DFT results

formula & symmetry & system & functional & remark & result \\
\hline
pristine (010) facet of β-phase Ga$_2$O$_3$ & - & surface Ga atom (bonded to 3 O, and to C of the adsorbate; 0.1 Å above the adsorbate-free surface's top heavy atom; one of 2 alike) beside reacted AlEt3 (split into C4H10Al (on Ga and O) and C2H5 (on Ga)), coverage 0.73 per nm² & HSE06 ΔSCF on r2SCAN+rVV10 geometries & its lab check passed, but had no case like this; the surface is metastable, as it has a lower form; its calibration, in a metal, may not carry over; other products may be lower & Ga 2p3/2 core ionization energy (relative to the vacuum level of the surface with no adsorbate, calibrated using one experimental peak) 1122.84 eV \\
the reaction CH3OH* → CH3* + OH* on Mo(321) precovered with 9.0 CO per nm² & - & 1.11 nm² cell & harmonic transition-state theory on r2SCAN+rVV10//rev-vdW-DF2 & the same calculation in rev-vdW-DF2 missed its lab check on clean surfaces' barriers; the layer has a lower arrangement that the search missed; the search may have missed a lower arrangement of the layer; the barrier may be too low, as DFT didn't follow the whole path & 200 °C forward rate constant, log10(k/s⁻¹) -0.7; 300 °C forward rate constant, log10(k/s⁻¹) 1.9; 400 °C forward rate constant, log10(k/s⁻¹) 3.8; base-10 logarithm of the reaction probability per incident gas molecule at 300 °C, if not blocked by the layer -5.3 \\
GaAl3P4 & P-43m & Hf on Al's site, an ordered alloy & HSE06 hybrid DFT & spin-orbit coupling matters here, and is left out; less sure for a partly filled d or f shell; this method missed its lab check & transition level ε(0/+) measured from the VBM 1.84 eV; transition level ε(0/+) measured down from the CBM 0.47 eV \\
reaction Pt(CH3)3(Cp)* → Pt(cyclo[CCHCHCHCH])(CH3)3* + H* on Si-terminated PtSi(011) (axes b < a < c) precovered with 15.8 Si per nm² & - & 1.58 nm² cell & harmonic transition-state theory on optB88-vdW//rev-vdW-DF2 & the same calculation in rev-vdW-DF2 missed its lab check on clean surfaces' barriers; the search may have missed a lower arrangement of the layer; the barrier may be far too high, as the top wasn't joined to the reactant; no saddle, as the path falls straight to the products; may be too fast, as any rise to the separated fragments isn't counted & 200 °C forward rate constant, log10(k/s⁻¹) 6.8; 300 °C forward rate constant, log10(k/s⁻¹) 7.8; 400 °C forward rate constant, log10(k/s⁻¹) 8.5; log10 of the reaction probability per gas-surface collision at 300 °C -3.8 \\